A Hf atom (bonded to 6 O at 1.98 to 2.69 Å and 1 F at 2.13 Å; bonded to the added F; 3.0 Å into the monoclinic HfO2(010) from the electrode's outer plane) at interstitial F (1.9 Å into the monoclinic HfO2(010) from the electrode's outer plane) in a stack of m-HfO2(010) between Pt(111) electrodes was studied in LAK ΔSCF on r2SCAN geometries (remark: atoms' shifts narrowly missed their lab check; one small model of the interface; the oxide's binding energies are probably too high), where its Hf 4f binding-energy shift from gaseous HfF4 (Fermi-level reference for the solid, vacuum-level reference for the gas) equals -8.89 eV.
The Au_i defect in 4H-carborundum (4H polytype, charge -1, on the Si site with 4 C at 1.88 to 1.89 Å, atom: Au with 4 C at 2.05 to 2.49 Å and 1 Si at 2.27 Å, part of the defect) was studied in DFT-r2SCAN, where its QTAIM atomic charge of Au in the ground state equals -0.24 e.